DFT results

* Ni-terminated MnP-type NiSi(101) with a flat, clean surface, cut with its top layer 0.21 Å above the next (Si) layer, primitive surface cell: DFT-r2SCAN first interlayer spacing relaxation (negative if contracted) -86.5 %
* fcc Ir(110) with a flat, clean surface, 125 Å² surface cell: DFT-r2SCAN first interlayer spacing relaxation (negative if contracted) -13.9 %